First-principles data

CaPb2Te3 (No. 12) was studied in r2SCAN, where its heat of formation equals -0.97 eV atom⁻¹. Within SevenNet-l3i5 (machine-learned potential), Ti3SiB (Cmcm) is found to have a heat of formation of -0.65 eV atom⁻¹. LaTlInBiSe4 (No. 10) was studied in SCAN (remark: doubtful: it includes the strain energy of another functional's geometry), where its heat of formation equals -0.96 eV atom⁻¹. Mn2RuGa3 (No. 123) was studied in MS-PBEl (remark: doubtful: it includes the strain energy of another functional's geometry), where its heat of formation equals -0.23 eV atom⁻¹. VGe2 (Pnma) was studied in PBEsol, where its heat of formation equals -0.20 eV atom⁻¹. Within MACE-MPA-0 (machine-learned potential), Cs2TiWN4 (No. 82) is found to have a heat of formation of -0.83 eV atom⁻¹. Within PBEsol, ordered SrS0.8Se0.2 (No. 12) is found to have a heat of formation of -2.16 eV atom⁻¹. LiO8 (No. 8) was studied in LAK (remark: doubtful: it includes the strain energy of another functional's geometry), where its heat of formation equals -0.24 eV atom⁻¹. Within PBEsol+D3, LiCuGa2Se2S2 (C2) is found to have a heat of formation of -0.83 eV atom⁻¹. Within r2SCAN+D4, InGa3Al4Se8 (P3m1) (remark: doubtful: it includes the strain energy of another functional's geometry) is found to have a heat of formation of -0.75 eV atom⁻¹. Within PET-MAD-S 1.6 (machine-learned potential), NaHgF3 (No. 161) is found to have a heat of formation of -2.15 eV atom⁻¹. RbCd4P2As (No. 166) was studied in mBEEF, where its heat of formation equals -0.27 eV atom⁻¹. Within r2SCAN, Lu2GaSi2 (Immm) is found to have a heat of formation of -0.71 eV atom⁻¹. Within HSE06, MgAu4P2 (No. 136) (remark: doubtful: it includes the strain energy of another functional's geometry) is found to have a heat of formation of -0.04 eV atom⁻¹. CaIn2Pb (No. 123) was studied in WC, where its heat of formation equals -0.38 eV atom⁻¹. Within r2SCAN, Sr2Pt3Ag4 (No. 69) (remark: doubtful: it includes the strain energy of another functional's geometry) is found to have a heat of formation of -0.46 eV atom⁻¹.